Calculated properties

Within r²SCAN+rVV10, the reaction MoO2Cl2 → MoO2Cl* + Cl* (dissociative adsorption) on unpassivated Ge(100) p(2×2) surface with buckled dimers (periodic surface cell, 1.28 nm²) (remark: its electronic state is in doubt) is found to have a zero-point vibrational energy (ZPVE) correction to the reaction energy of the product relative to the separated reactants of 0.01 eV.
Within r²SCAN+rVV10, the etch step *Al + *NH2 + HCl(g) + H2O(g) → *Al-Cl + H2O(g) + NH3(g) (HCl turning NH2 into NH3, with H2O as the proton's relay) on (10-10) surface of AlN with one NH2 bonded to each outermost aluminum atom and one H to each outermost nitrogen atom (supercell cross-section 0.93 nm²) is found to have a ZPE contribution to the overall reaction energy (reactants and products both separated) of 0.07 eV.
The reaction N-H* + N-Zr(NMe2)3* → (N)2Zr(NMe2)2* + HNMe2 (later ligand exchange; following N-H* + Zr(NMe2)4 → N-Zr(NMe2)3* + HNMe2; the grafted Zr is bonded to one NH and one NH2 of the surface) on (0001) surface of β-Si3N4 covered with NH2 (6.0 nm⁻²) and NH (6.0 nm⁻²) (slab area 1.50 nm² per cell) was studied in r²SCAN+rVV10 (remark: may be largely strain), where its ZPVE correction to the reaction energy to the separated products equals 0.02 eV.
Within r²SCAN+rVV10, the reaction In-O + HCl → In-Cl + H-O of one molecule with one In-O bond in amorphous InGaZnO4 (at one 2.09 Å bond picked as typical, with the attacked In bonded to 5 O, and the leaving O to 1 Ga, 1 Zn and 1 In at angles of 102° and 137° to the bond) (remark: a learned potential made the glass; other bonds change too; the molecule falls apart with no barrier; the attacked bond doesn't fully break) is found to have a ΔZPE of reaction (vs. free molecule + bare glass) of 0.16 eV.
Within r²SCAN+rVV10, the etch step (*Ge)(*Si)SiCl2 + Cl(g) → (*Ge)SiCl3 + *Si• (Cl• breaking the Si-Si back bond; once the site has reacted with 1 Cl2; Ge in place of one of the site's Si neighbours) on (100) silicon with a 2×1 dimer reconstruction and every dimer atom singly Cl-terminated (supercell cross-section 1.18 nm²) (remark: includes the strain of a crowded layer; other bonds change too; without the halogen atom's spin-orbit coupling) is found to have a change in zero-point energy from the separated reactants to the product of 0.05 eV.
Within r²SCAN+rVV10, the etch step H(g) → H (on the site's neighbour Ge), with the surface's Ge-Ge parted (the first reaction of H• near the Ge-Ge back bond of (*Ge)(*Si)(*SiF)GeF) on F-covered Si0.5Ge0.5(100) surface (2×1, 1 F on each dimer atom) (near the site: one Ge that starts bonded to Si at 2.37, Ge at 2.43, Ge at 2.45 and Ge at 2.45 Å, 1.22 nm² cell) (remark: one random arrangement of the alloy) is found to have a change in zero-point energy from the separated reactants to the product of 0.18 eV.
Within r²SCAN+rVV10, the reaction I* + H* → HI(g) (recombinative desorption) at neighbouring atoms of two dimers in one row (Ge-I and Sn-H) on otherwise hydrogen-covered germanium (001)-(2×1) surface (periodic surface cell, 2.56 nm²) is found to have a ZPE contribution to the reaction energy, taken to the separated products of -0.06 eV.